Calculated properties

TaNbW2Se8 [P3m1, no. 156], neutral vacant Se site (site 1 of 8), 36 atoms per supercell, pure elements as reference
functional: PET-OMAD-S (machine-learned potential)
remark: doubtful: it includes the strain energy of another functional's geometry
E_form: 3.12 eV

K2HgSnSe4 [I-42m, no. 121], neutral vacant Se site, 32 atoms per supercell, pure elements as reference
functional: SCAN+rVV10
remark: doubtful: it includes the strain energy of another functional's geometry
E_form: 1.38 eV

Sc3Cu2Al [P4/mmm], neutral Sc vacancy (8-fold site), 24-atom cell, from the pure elements
functional: PET-MAD-S 1.6 (machine-learned potential)
E_form: 2.38 eV

Hf4Bi2AsP [P-3m1], neutral Hf vacancy (next to 3 P), 32-atom cell, from the pure elements
functional: MACE-MPA-0 (machine-learned potential)
E_form: 1.69 eV

CaRh2B2 [Fddd, no. 70], neutral vacant Ca site, 30 atoms per supercell, pure elements as reference
functional: DFT (r2SCAN)
E_form: 3.51 eV

Mg3Al2Se6 [R3], neutral Al interstitial, 33-atom cell, from the pure elements
functional: PET-OMat-S (machine-learned potential)
E_form: 1.71 eV

Y2Pt5Cu5 [Pmmm, no. 47], neutral Pt antisite on the Y site (6-fold site), 24 atoms per supercell, pure elements as reference
functional: r2SCAN+SOC
remark: doubtful: it includes the strain energy of another functional's geometry
E_form: 3.62 eV

HfPd3Ga2 [P-3m1], neutral Ga vacancy (next to 6 Hf and 8 Pd), 36-atom cell, from the pure elements
functional: PET-OMAD-S (machine-learned potential)
E_form: 2.27 eV

ZrRh2Cu [Fm-3m, no. 225], neutral vacant Zr site, 32 atoms per supercell, pure elements as reference
functional: WC
remark: doubtful: it includes the strain energy of another functional's geometry
E_form: 4.79 eV

CaPS3 [R-3, no. 148], neutral Ca self-interstitial, 40 atoms per supercell, pure elements as reference
functional: r2SCAN+D4
remark: doubtful: it includes the strain energy of another functional's geometry
E_form: -0.84 eV

CsTlO2 [R-3m, no. 166], neutral vacant Tl site, 28 atoms per supercell, pure elements as reference
functional: PBEsol+D3(BJ)
remark: doubtful: it includes the strain energy of another functional's geometry
E_form: 6.60 eV

Rh3Cu [I4/mmm, no. 139], neutral vacant Rh site (site 1 of 2), Cu-rich limit, 32-atom supercell
functional: DFT-PBEsol
E_form: 2.49 eV

WRu5Si4 [P4/mmm, no. 123], neutral Si antisite on the Ru site (14-fold site), 40 atoms per supercell, pure elements as reference
functional: DFT-PBEsol
E_form: 3.56 eV

NbMo15 [Pm-3m], neutral B interstitial, 32-atom cell, Nb-rich
functional: BEEF-vdW
remark: doubtful: it includes the strain energy of another functional's geometry
E_form: 1.92 eV

K2VFCl4 [P4/mmm, no. 123], neutral vacant F site, 32 atoms per supercell, pure elements as reference
functional: SOGGA
remark: doubtful: it includes the strain energy of another functional's geometry
E_form: 4.98 eV

K3CaHP2O8 [C2/m, no. 12], neutral vacant O site (3-fold site), 30 atoms per supercell, pure elements as reference
functional: DFT-PBEsol
E_form: 4.90 eV